Computed values

Calculations on the band of the O-H stretch of OH bonded to Si and Zr (one mode per cell) at the reacting site before the step Zr-O-H* + HfCl4 → Zr-O-HfCl3* + HCl (earlier: ZrCl4 binds at O-H and loses Cl as HCl, then H2O replaces the grafted group's Cl with OH, releasing HCl (three times)) on α-cristobalite SiO2(101) with 4.9 single silanols per nm² (1.6 nm² cell) with r2SCAN+rVV10 yield an average length of the bonds undergoing the stretching vibration of 0.969 angstrom and a Cartesian interatomic force constant along the bond of 46.5 eV/Å².

Calculations on the band of the C-C stretch of CH3 bonded to C (the 3rd highest in wavenumber of 3 such; 2 modes per cell) at the reacting site after the step Si-H* + Mo(NtBu)2(NMe2)2 → Si-Mo(NtBu)2(NMe2)* + HNMe2 on H-saturated Si(100)-2×1 (two H per dimer, one on each Si) (1.2 nm² cell) with rev-vdW-DF2 (remark: the product may have lower forms) yield an average length of the bonds undergoing the stretching vibration of 1.538 angstrom.

Calculations on the band of the symmetric N-H stretch of weakly hydrogen-bonded NH2 bonded to Si (one mode per cell) at the reacting site after the step N-H* + Ru(EtCp)(dmpd) → N-Ru(EtCp)* + Hdmpd (dmpd = 2,4-dimethylpentadienyl) on β-phase Si3N4 (0001) surface with areal densities of 6.0 NH2/nm² and 6.0 NH/nm² (1.5 nm² cell) with rev-vdW-DF2 (remark: the product may have lower forms) yield an average length of the bonds undergoing the stretching vibration of 1.024 angstrom.